HSE06 + Boltzmann transport with a constant relaxation time run on Zr2CuGe4 (Cmcm), r2SCAN structure, axes c < a < b (remark: the same calculation in r2SCAN missed its lab check on Hall coefficients for a constant mean free path; so anisotropic that a polycrystal's value can lie far from the mean) finished: ordinary Hall coefficient for B ∥ a and ωcτ ≪ 1 at 295 K (RH < 0 for electrons) = 10.0 ×10⁻¹⁰ m³/C, ordinary Hall coefficient for B ∥ b and ωcτ ≪ 1 at 295 K (RH < 0 for electrons) = 1.33 ×10⁻¹⁰ m³/C, initial slope dρ_H/dB of the ordinary Hall resistivity at 295 K for B ∥ c (negative if electron-like) = 10.1 ×10⁻¹⁰ m³/C, orientation-averaged normal Hall coefficient at 295 K (low field, negative for n-type conduction) = 7.16 ×10⁻¹⁰ m³/C
LAK + Boltzmann transport with a constant relaxation time run on NaPd3O4 (Pm-3n), r2SCAN structure (remark: the same calculation in r2SCAN missed its lab check on Hall coefficients for a constant mean free path) finished: ordinary low-field Hall coefficient RH at 295 K (negative for electrons) = 2.82 ×10⁻¹⁰ m³/C
r2SCAN + SOC + Boltzmann transport with a constant mean free path run on Na2Tl (C2221), r2SCAN structure, axes a < c < b (remark: the same calculation in r2SCAN missed its lab check; its Fermi surface is small, so slight doping could change this greatly) finished: ordinary Hall coefficient for B ∥ a and ωcτ ≪ 1 at 295 K (RH < 0 for electrons) = 0.954 ×10⁻¹⁰ m³/C, ordinary Hall coefficient for B ∥ b and ωcτ ≪ 1 at 295 K (RH < 0 for electrons) = -91.7 ×10⁻¹⁰ m³/C, initial slope dρ_H/dB of the ordinary Hall resistivity at 295 K for B ∥ c (negative if electron-like) = -102 ×10⁻¹⁰ m³/C, orientation-averaged normal Hall coefficient at 295 K (low field, negative for n-type conduction) = -64.3 ×10⁻¹⁰ m³/C
LAK + Boltzmann transport with a constant mean free path run on BaRu2P2 (I4/mmm), r2SCAN structure (remark: the same calculation in r2SCAN missed its lab check) finished: ordinary Hall coefficient for B ∥ a and ωcτ ≪ 1 at 295 K (RH < 0 for electrons) = 3.99 ×10⁻¹⁰ m³/C, initial slope dρ_H/dB of the ordinary Hall resistivity at 295 K for B ∥ c (negative if electron-like) = -1.38 ×10⁻¹⁰ m³/C, orientation-averaged normal Hall coefficient at 295 K (low field, negative for n-type conduction) = 2.20 ×10⁻¹⁰ m³/C
r2SCAN + Boltzmann transport with a constant relaxation time run on A15 V3As (Pm-3n), r2SCAN structure (remark: this method missed its lab check on Hall coefficients for a constant mean free path) finished: ordinary low-field Hall coefficient RH at 295 K (negative for electrons) = 5.90 ×10⁻¹⁰ m³/C
r2SCAN + Boltzmann transport with a constant relaxation time run on SrSn3 (R-3m), r2SCAN structure (remark: this method missed its lab check on Hall coefficients for a constant mean free path) finished: ordinary Hall coefficient for B ∥ a and ωcτ ≪ 1 at 295 K (RH < 0 for electrons) = 7.75 ×10⁻¹⁰ m³/C, initial slope dρ_H/dB of the ordinary Hall resistivity at 295 K for B ∥ c (negative if electron-like) = 6.32 ×10⁻¹⁰ m³/C, orientation-averaged normal Hall coefficient at 295 K (low field, negative for n-type conduction) = 7.28 ×10⁻¹⁰ m³/C
r2SCAN + Boltzmann transport with a constant relaxation time run on Mo5SiB2 (I4/mcm), r2SCAN structure (remark: this method missed its lab check on Hall coefficients for a constant mean free path) finished: ordinary Hall coefficient for B ∥ a and ωcτ ≪ 1 at 295 K (RH < 0 for electrons) = -1.09 ×10⁻¹⁰ m³/C, initial slope dρ_H/dB of the ordinary Hall resistivity at 295 K for B ∥ c (negative if electron-like) = -2.81 ×10⁻¹⁰ m³/C, orientation-averaged normal Hall coefficient at 295 K (low field, negative for n-type conduction) = -1.66 ×10⁻¹⁰ m³/C
LAK + Boltzmann transport with a constant mean free path run on CaNi2Si (P63/mmc), r2SCAN structure (remark: the same calculation in r2SCAN missed its lab check; so anisotropic that a polycrystal's value can lie far from the mean) finished: ordinary Hall coefficient for B ∥ a and ωcτ ≪ 1 at 295 K (RH < 0 for electrons) = -2.25 ×10⁻¹⁰ m³/C, initial slope dρ_H/dB of the ordinary Hall resistivity at 295 K for B ∥ c (negative if electron-like) = 1.26 ×10⁻¹⁰ m³/C, orientation-averaged normal Hall coefficient at 295 K (low field, negative for n-type conduction) = -1.08 ×10⁻¹⁰ m³/C
PBEsol + Boltzmann transport with a constant relaxation time run on SrPt2 (Fd-3m), r2SCAN structure (remark: the same calculation in r2SCAN missed its lab check on Hall coefficients for a constant mean free path; the mean Hall coefficient's sign depends on the scattering that is assumed) finished: ordinary low-field Hall coefficient RH at 295 K (negative for electrons) = 1.58 ×10⁻¹⁰ m³/C
LAK + Boltzmann transport with a constant relaxation time run on D019 MoIr3, r2SCAN structure (remark: the same calculation in r2SCAN missed its lab check on Hall coefficients for a constant mean free path; a component's sign depends on the scattering that is assumed) finished: ordinary Hall coefficient for B ∥ a and ωcτ ≪ 1 at 295 K (RH < 0 for electrons) = 1.86 ×10⁻¹⁰ m³/C, initial slope dρ_H/dB of the ordinary Hall resistivity at 295 K for B ∥ c (negative if electron-like) = 3.74 ×10⁻¹⁰ m³/C, orientation-averaged normal Hall coefficient at 295 K (low field, negative for n-type conduction) = 2.49 ×10⁻¹⁰ m³/C
HSE06 + Boltzmann transport with a constant mean free path run on Ba3Al2Sn2 (Immm), r2SCAN structure, axes a < b < c (remark: the same calculation in r2SCAN missed its lab check; the mean Hall coefficient's sign depends on the scattering that is assumed; so anisotropic that a polycrystal's value can lie far from the mean) finished: ordinary Hall coefficient for B ∥ a and ωcτ ≪ 1 at 295 K (RH < 0 for electrons) = 9.72 ×10⁻¹⁰ m³/C, ordinary Hall coefficient for B ∥ b and ωcτ ≪ 1 at 295 K (RH < 0 for electrons) = -36.9 ×10⁻¹⁰ m³/C, initial slope dρ_H/dB of the ordinary Hall resistivity at 295 K for B ∥ c (negative if electron-like) = -4.14 ×10⁻¹⁰ m³/C, orientation-averaged normal Hall coefficient at 295 K (low field, negative for n-type conduction) = -10.4 ×10⁻¹⁰ m³/C
r2SCAN + SOC + Boltzmann transport with a constant relaxation time run on IrPdB (Fdd2), r2SCAN structure, axes c < a < b (remark: the same calculation in r2SCAN missed its lab check on Hall coefficients for a constant mean free path) finished: ordinary Hall coefficient for B ∥ a and ωcτ ≪ 1 at 295 K (RH < 0 for electrons) = -3.84 ×10⁻¹⁰ m³/C, ordinary Hall coefficient for B ∥ b and ωcτ ≪ 1 at 295 K (RH < 0 for electrons) = -0.909 ×10⁻¹⁰ m³/C, initial slope dρ_H/dB of the ordinary Hall resistivity at 295 K for B ∥ c (negative if electron-like) = 3.27 ×10⁻¹⁰ m³/C, orientation-averaged normal Hall coefficient at 295 K (low field, negative for n-type conduction) = -0.494 ×10⁻¹⁰ m³/C
r2SCAN + Boltzmann transport with a constant relaxation time run on CaAg (Cmcm), r2SCAN structure, axes a < c < b (remark: this method missed its lab check on Hall coefficients for a constant mean free path; a component's sign depends on the scattering that is assumed) finished: ordinary Hall coefficient for B ∥ a and ωcτ ≪ 1 at 295 K (RH < 0 for electrons) = -0.741 ×10⁻¹⁰ m³/C, ordinary Hall coefficient for B ∥ b and ωcτ ≪ 1 at 295 K (RH < 0 for electrons) = -0.629 ×10⁻¹⁰ m³/C, initial slope dρ_H/dB of the ordinary Hall resistivity at 295 K for B ∥ c (negative if electron-like) = -0.861 ×10⁻¹⁰ m³/C, orientation-averaged normal Hall coefficient at 295 K (low field, negative for n-type conduction) = -0.744 ×10⁻¹⁰ m³/C
r2SCAN + SOC + Boltzmann transport with a constant mean free path run on KHg2 (Imma), r2SCAN structure, axes a < b < c (remark: the same calculation in r2SCAN missed its lab check) finished: ordinary Hall coefficient for B ∥ a and ωcτ ≪ 1 at 295 K (RH < 0 for electrons) = -2.10 ×10⁻¹⁰ m³/C, ordinary Hall coefficient for B ∥ b and ωcτ ≪ 1 at 295 K (RH < 0 for electrons) = -3.89 ×10⁻¹⁰ m³/C, initial slope dρ_H/dB of the ordinary Hall resistivity at 295 K for B ∥ c (negative if electron-like) = -2.21 ×10⁻¹⁰ m³/C, orientation-averaged normal Hall coefficient at 295 K (low field, negative for n-type conduction) = -2.73 ×10⁻¹⁰ m³/C
r2SCAN + Boltzmann transport with a constant relaxation time run on LiPd2Sn (Fm-3m), r2SCAN structure (remark: this method missed its lab check on Hall coefficients for a constant mean free path; the lattice has imaginary phonons at 295 K in one or more functionals) finished: ordinary low-field Hall coefficient RH at 295 K (negative for electrons) = 0.232 ×10⁻¹⁰ m³/C
r2SCAN + Boltzmann transport with a constant mean free path run on ZrCo6Ge6 (P6/mmm), r2SCAN structure (remark: this method missed its lab check; the bands' parts of the mean Hall coefficient nearly cancel, so unequal scattering could change even its sign; so anisotropic that a polycrystal's value can lie far from the mean) finished: ordinary Hall coefficient for B ∥ a and ωcτ ≪ 1 at 295 K (RH < 0 for electrons) = 0.569 ×10⁻¹⁰ m³/C, initial slope dρ_H/dB of the ordinary Hall resistivity at 295 K for B ∥ c (negative if electron-like) = 5.43 ×10⁻¹⁰ m³/C, orientation-averaged normal Hall coefficient at 295 K (low field, negative for n-type conduction) = 2.19 ×10⁻¹⁰ m³/C
LAK + Boltzmann transport with a constant mean free path run on Rh3Te8 (R-3), r2SCAN structure (remark: the same calculation in r2SCAN missed its lab check; without dispersion, so weakly bound layers or chains may lie too far apart; so anisotropic that a polycrystal's value can lie far from the mean) finished: ordinary Hall coefficient for B ∥ a and ωcτ ≪ 1 at 295 K (RH < 0 for electrons) = -17.7 ×10⁻¹⁰ m³/C, initial slope dρ_H/dB of the ordinary Hall resistivity at 295 K for B ∥ c (negative if electron-like) = -15.8 ×10⁻¹⁰ m³/C, orientation-averaged normal Hall coefficient at 295 K (low field, negative for n-type conduction) = -17.1 ×10⁻¹⁰ m³/C
PBEsol + Boltzmann transport with electron-phonon scattering run on AuCu3-type MgPd3 (remark: the same calculation in r2SCAN missed its lab check on Hall coefficients for a constant mean free path) finished: ordinary low-field Hall coefficient RH at 295 K (negative for electrons) = -1.23 ×10⁻¹⁰ m³/C, phonon-limited Hall mobility μH at 295 K = 14 cm2/V·s
HSE06 + Boltzmann transport with a constant relaxation time run on half-Heusler MgCuBi (F-43m), r2SCAN structure (remark: the same calculation in r2SCAN missed its lab check on Hall coefficients for a constant mean free path) finished: ordinary low-field Hall coefficient RH at 295 K (negative for electrons) = -0.163 ×10⁻¹⁰ m³/C
HSE06 + Boltzmann transport with a constant relaxation time run on Pd5TlP (P4/mmm), r2SCAN structure (remark: the same calculation in r2SCAN missed its lab check on Hall coefficients for a constant mean free path; the mean Hall coefficient's sign depends on the scattering that is assumed) finished: ordinary Hall coefficient for B ∥ a and ωcτ ≪ 1 at 295 K (RH < 0 for electrons) = 1.30 ×10⁻¹⁰ m³/C, initial slope dρ_H/dB of the ordinary Hall resistivity at 295 K for B ∥ c (negative if electron-like) = 4.17 ×10⁻¹⁰ m³/C, orientation-averaged normal Hall coefficient at 295 K (low field, negative for n-type conduction) = 2.25 ×10⁻¹⁰ m³/C
LAK + Boltzmann transport with a constant relaxation time run on Lu2Pd2In (P4/mbm), r2SCAN structure (remark: the same calculation in r2SCAN missed its lab check on Hall coefficients for a constant mean free path) finished: ordinary Hall coefficient for B ∥ a and ωcτ ≪ 1 at 295 K (RH < 0 for electrons) = -2.37 ×10⁻¹⁰ m³/C, initial slope dρ_H/dB of the ordinary Hall resistivity at 295 K for B ∥ c (negative if electron-like) = -14.5 ×10⁻¹⁰ m³/C, orientation-averaged normal Hall coefficient at 295 K (low field, negative for n-type conduction) = -6.41 ×10⁻¹⁰ m³/C
r2SCAN + SOC + Boltzmann transport with a constant relaxation time run on CuNbTe2 (P21/m), r2SCAN structure, axes b < a < c (remark: the same calculation in r2SCAN missed its lab check on Hall coefficients for a constant mean free path; so anisotropic that a polycrystal's value can lie far from the mean) finished: orientation-averaged normal Hall coefficient at 295 K (low field, negative for n-type conduction) = -3.41 ×10⁻¹⁰ m³/C
HSE06 + Boltzmann transport with a constant relaxation time run on Cs-I, r2SCAN structure (remark: the same calculation in r2SCAN missed its lab check on Hall coefficients for a constant mean free path) finished: ordinary low-field Hall coefficient RH at 295 K (negative for electrons) = -7.37 ×10⁻¹⁰ m³/C
r2SCAN + Boltzmann transport with a constant mean free path run on Ta5N6 (P63/mcm), r2SCAN structure (remark: this method missed its lab check; a component's sign depends on the scattering that is assumed) finished: ordinary Hall coefficient for B ∥ a and ωcτ ≪ 1 at 295 K (RH < 0 for electrons) = -7.23 ×10⁻¹⁰ m³/C, initial slope dρ_H/dB of the ordinary Hall resistivity at 295 K for B ∥ c (negative if electron-like) = 2.41 ×10⁻¹⁰ m³/C, orientation-averaged normal Hall coefficient at 295 K (low field, negative for n-type conduction) = -4.01 ×10⁻¹⁰ m³/C
HSE06 + Boltzmann transport with a constant mean free path run on padmaite (BiPdSe), r2SCAN structure (remark: the same calculation in r2SCAN missed its lab check; the mean Hall coefficient's sign depends on the scattering that is assumed) finished: ordinary low-field Hall coefficient RH at 295 K (negative for electrons) = 10.0 ×10⁻¹⁰ m³/C
PBEsol + Boltzmann transport with a constant mean free path run on NiP (Pbca), r2SCAN structure, axes a < c < b (remark: the same calculation in r2SCAN missed its lab check; the mean Hall coefficient's sign depends on the scattering that is assumed) finished: ordinary Hall coefficient for B ∥ a and ωcτ ≪ 1 at 295 K (RH < 0 for electrons) = 5.51 ×10⁻¹⁰ m³/C, ordinary Hall coefficient for B ∥ b and ωcτ ≪ 1 at 295 K (RH < 0 for electrons) = -0.509 ×10⁻¹⁰ m³/C, initial slope dρ_H/dB of the ordinary Hall resistivity at 295 K for B ∥ c (negative if electron-like) = -4.25 ×10⁻¹⁰ m³/C, orientation-averaged normal Hall coefficient at 295 K (low field, negative for n-type conduction) = 0.250 ×10⁻¹⁰ m³/C
HSE06 + Boltzmann transport with a constant relaxation time run on ZrCl (R-3m), r2SCAN structure (remark: the same calculation in r2SCAN missed its lab check on Hall coefficients for a constant mean free path; without dispersion, so weakly bound layers or chains may lie too far apart; the lattice has imaginary phonons at 295 K in one or more functionals; the mean Hall coefficient's sign depends on the scattering that is assumed; so anisotropic that a polycrystal's value can lie far from the mean; numerically unsure, as it hardly conducts in one direction) finished: ordinary Hall coefficient for B ∥ a and ωcτ ≪ 1 at 295 K (RH < 0 for electrons) = -105 ×10⁻¹⁰ m³/C, initial slope dρ_H/dB of the ordinary Hall resistivity at 295 K for B ∥ c (negative if electron-like) = 91.7 ×10⁻¹⁰ m³/C, orientation-averaged normal Hall coefficient at 295 K (low field, negative for n-type conduction) = -39.3 ×10⁻¹⁰ m³/C
PBEsol + Boltzmann transport with a constant relaxation time run on V2P (Pnma), r2SCAN structure, axes b < a < c (remark: the same calculation in r2SCAN missed its lab check on Hall coefficients for a constant mean free path) finished: ordinary Hall coefficient for B ∥ a and ωcτ ≪ 1 at 295 K (RH < 0 for electrons) = -1.98 ×10⁻¹⁰ m³/C, ordinary Hall coefficient for B ∥ b and ωcτ ≪ 1 at 295 K (RH < 0 for electrons) = -2.66 ×10⁻¹⁰ m³/C, initial slope dρ_H/dB of the ordinary Hall resistivity at 295 K for B ∥ c (negative if electron-like) = -1.47 ×10⁻¹⁰ m³/C, orientation-averaged normal Hall coefficient at 295 K (low field, negative for n-type conduction) = -2.04 ×10⁻¹⁰ m³/C
PBEsol + Boltzmann transport with a constant mean free path run on Li2AuGe (F-43m), r2SCAN structure (remark: the same calculation in r2SCAN missed its lab check) finished: ordinary low-field Hall coefficient RH at 295 K (negative for electrons) = 1.95 ×10⁻¹⁰ m³/C
LAK + Boltzmann transport with a constant relaxation time run on YNi2Si2 (I4/mmm), r2SCAN structure (remark: the same calculation in r2SCAN missed its lab check on Hall coefficients for a constant mean free path; the mean Hall coefficient's sign depends on the scattering that is assumed) finished: ordinary Hall coefficient for B ∥ a and ωcτ ≪ 1 at 295 K (RH < 0 for electrons) = 1.40 ×10⁻¹⁰ m³/C, initial slope dρ_H/dB of the ordinary Hall resistivity at 295 K for B ∥ c (negative if electron-like) = -1.58 ×10⁻¹⁰ m³/C, orientation-averaged normal Hall coefficient at 295 K (low field, negative for n-type conduction) = 0.404 ×10⁻¹⁰ m³/C
HSE06 + Boltzmann transport with a constant relaxation time run on Nb7P4 (C2/m), r2SCAN structure, axes b < c < a (remark: the same calculation in r2SCAN missed its lab check on Hall coefficients for a constant mean free path) finished: orientation-averaged normal Hall coefficient at 295 K (low field, negative for n-type conduction) = -4.33 ×10⁻¹⁰ m³/C
r2SCAN + SOC + Boltzmann transport with a constant mean free path run on Pd2In3 (P-3m1), r2SCAN structure (remark: the same calculation in r2SCAN missed its lab check) finished: ordinary Hall coefficient for B ∥ a and ωcτ ≪ 1 at 295 K (RH < 0 for electrons) = 2.27 ×10⁻¹⁰ m³/C, initial slope dρ_H/dB of the ordinary Hall resistivity at 295 K for B ∥ c (negative if electron-like) = 2.83 ×10⁻¹⁰ m³/C, orientation-averaged normal Hall coefficient at 295 K (low field, negative for n-type conduction) = 2.46 ×10⁻¹⁰ m³/C